Q: What does HSE give for Y3BiO7 (#63)?
A: The formation energy is -2.81 eV/atom.

Task: estimate the r²SCAN result for Co10GaB3 (Fm-3m).
Answer: formation energy -0.09 eV/atom